Computed values

Q: What does HSE06 hybrid DFT give for polar orthorhombic (Pca21) HfO2 with Mg on 3.12% of the cation sites and Mo on 3.12% of the cation sites (stress-free, one quasi-random Hf30MgMoO64 cell, single domain, axis 1 the long one and 3 along the polarization as counted from fluorite) (remark: not checked against measurements)?
A: The piezoelectric tensor component e33 is -1.61 C m⁻², the piezoelectric tensor component e31 is -2.91 C m⁻², the piezoelectric tensor component e32 is -1.77 C m⁻², the piezoelectric tensor component e15 is -0.46 C m⁻² and the piezoelectric tensor component e24 is 0.53 C m⁻².

Q: What does r2SCAN on HSE06 geometries give for Ga-site Cr in zinc-blende GaAs (charge -1, spin 2, about Cs symmetry, nucleus: Ga with 4 As at 2.41 to 2.46 Å, 4.07 Å from the atom with the most spin) (remark: the isotropic part lacks core polarization; in a test radical the isotropic part was over 25% off the all-electron value)?
A: The Fermi contact term for ⁶⁹Ga is 42.9 MHz and the dipolar hyperfine coupling T(⁶⁹Ga) (A∥ = A_iso + 2T) is 0.95 MHz.

Q: What does DD-PBE0 on HSE06 geometries give for a complex of N-site S and a missing Ga atom in wurtzite GaN in P6_3mc, No. 186 (charge 0, spin 1, about C1 symmetry, nucleus: S with 3 Ga at 2.25 to 2.29 Å, part of the defect, 3.07 Å from the atom with the most spin) (remark: the isotropic part lacks core polarization)?
A: The ³³S hfcc a_iso is 16.7 MHz and the b(³³S) [A∥ = a + 2b] is 2.34 MHz.

Task: estimate the HSE06 hybrid DFT result for H interstitial in amorphous In-Si-O (In:Si = 14:1) (model 6 (152 atoms/cell)) (remark: a learned potential made the glass; not checked against measurements; the RPA puts such levels lower in energy).
Answer: energy below the CB edge at which the formation energies of the most stable +1 site and the most stable -1 site cross (hydride only for charge -1) -1.51 eV

Task: estimate the r2SCAN+rVV10 result for the band of the Ga-O stretch of OH bonded to Ga (mixed with the bend of OH bonded to two Zn; the lower in wavenumber of 2 such; 2 modes per cell) at the reacting site before the step O-H* + WF6 → O-WF5* + HF on amorphous InGaZnO4 surface carrying 6.9 × 10¹⁴ OH/cm² (slab model with a cell area of 1.2 nm²) (remark: one small patch, and a learned potential made the glass).
Answer: d_avg of the bonds involved in the stretching mode 1.824 angstrom, bond-projected interatomic force constant in Cartesian coordinates 16.5 eV/Å² and participation of the named motion in the band 49 %

Task: estimate the HSE06 ΔSCF on r2SCAN+rVV10 geometries result for an F atom (bonded to C; one of 2 alike) of intact adsorbed CF2 on amorphous Al2O3 with 7.2 F per nm² (coverage 0.90 per nm²) (remark: its lab check passed, but had no case like this; one small patch, and a learned potential made the glass; the surface is metastable, as it has a lower form; at best metastable, as a reacted form is lower; less sure, as electrons probably drifted into a level that the hole pulls down).
Answer: BE(F 1s) relative to E_vac of the surface prior to adsorption (single-line experimental calibration) 696.50 eV

Task: estimate the PBEsol at r2SCAN's lattice result for a complex of Ga-site Al and a native O interstitial in β-Ga2O3 (charge +1, at a 6-fold site of Ga and a 3-fold site of O, C1 symmetry, local vibrational mode: the only one, mainly a stretch of O-O) (remark: its lab check passed, but had no case like this).
Answer: harmonic vibrational frequency 1118 cm-1

Q: What does B3LYP-D4/C-PCM give for the second transition state in the aqueous cleavage of the Si-Si bond of SiH3-SiH3 (a cluster model of silicon) by OH⁻ (2 further explicit waters, etchant at 1 mol/L, associative path; at this point: Si-Si breaks)?
A: The Si-Si bond distance (bond to the leaving group) is 2.732 angstrom and the magnitude of the imaginary frequency ν‡ is 101 cm-1.

Q: What does DFT (PBEsol) give for NbN in Fm-3m (in biaxial tension in (110), equal strains in the plane, free along its normal) (remark: not checked against measurements; in r2SCAN the structure is unstable, or nearly so, even before it's strained; earlier instabilities weren't tested)?
A: The ideal biaxial strength (first maximum of the true stress) is 59.1 GPa and the biaxial ε_eng at σ_peak is 26 %.

Q: What does LDA on r2SCAN+rVV10 geometries give for the boron–scandium pair on the gallium sublattice at the 180-degree (21-30) domain wall in wurtzite-type GaN (IDB* domain wall, kink-to-kink distance 2½ cells, step carried by the kinks already present, charge 0, two-site defect at (0.333, 0.667, 0) and (-0.667, -0.333, 0) of the nonpolar parent unit cell, planar defect density of 1 per 87 Å² of wall) (remark: not checked against measurements)?
A: The domain-wall binding energy of the defect (positive = bound) is 0.338 eV and the abs(E_domain 1 − E_domain 2) of the defect is 0.000 eV.

Task: estimate the LAK ΔSCF on r2SCAN geometries result for a Ga atom (neighbours O at 1.88, 1.90, 1.94, 1.95 and 1.96 Å; nearest metal Ga at 2.91 Å; 2.62 Å from the defect) at interstitial H (charge +1; as a hydroxyl; nearest metals Ga at 2.3 Å, Ga at 2.5 Å, Ga at 2.6 Å, Ga at 2.7 Å and Ga at 2.9 Å) in a-In-Ga-O (cation ratio In:Ga = 1:5) (remark: not checked against measurements; a learned potential made the glass; without the cell's charged background, about 0.2 eV higher per unit of positive charge).
Answer: ΔBE(Ga 2p) relative to the Ga mean in the defect-free film 0.21 eV

Task: estimate the r2SCAN+rVV10 result for an α-In2Se3-type monolayer of AlInS2Se (S-Al-Se-In-S from the bottom) (the polar form is the one with its fourfold metal below, in the reversed form with its fourfold metal above, on the polar form's lattice) (remark: not checked against measurements).
Answer: VB maximum at 0.25 of the Γ-to-M segment (upper vacuum level set to zero) -5.704 eV and zone-center conduction-band minimum (CBM) measured from the upper-surface vacuum level -3.887 eV

Task: estimate the r2SCAN meta-GGA result for cation–anion codoped Pca2₁ ZrO2 (Y on 3.12% of cation sites, H on 1.56% of anion sites) (zero pressure, single Zr31YO63H SQS realization, uniform (no nucleation or domain walls) switching through the tetragonal phase) (remark: the same calculation in r2SCAN+rVV10 missed its lab check; real films switch at far lower fields).
Answer: intrinsic Ec from the steepest slope of the path (forward) 9.4 MV/cm and intrinsic Ec from the steepest slope of the path (backward) 9.0 MV/cm

Q: What does HISS give for a regular O atom (as a self-trapping site) near the interface of amorphous Al2O3 on amorphous InGaZn4O7 (a-InGaZn4O7 side, 5.6 Å from interface 1, local coordination 1 In + 2 Zn) (remark: one site in one model; shallow levels aren't counted)?
A: The stable charge state at the VBM of amorphous InGaZn4O7 is 1 e and the equilibrium defect charge in the n-type limit, EF = EC of amorphous InGaZn4O7 is 0.00 e.

Q: What does HSE06 ΔSCF on r2SCAN geometries give for Nb on Mo's site next to interstitial H in 2H-MoS2 in P63/mmc (2H polytype, at the measured lattice, charge 0, atom: Nb with 6 S at 2.42 to 2.46 Å, part of the defect) (remark: such values missed their lab check, which had only other elements)?
A: The Nb 3d BE shift referenced to the niobium-on-molybdenum defect with charge -1 is 0.50 eV.

Task: estimate the PBEsol ΔSCF on r2SCAN geometries result for a complex of Zr-site La and a missing O atom in monoclinic ZrO2 (charge +1, on the O site with 3 Zr at 2.05 to 2.16 Å, atom: Zr with 6 O at 2.04 to 2.16 Å, 2.3 Å from the defect) (remark: such values missed their lab check, which had only other elements).
Answer: ΔEB(Zr 3d) relative to the perfect crystal 0.34 eV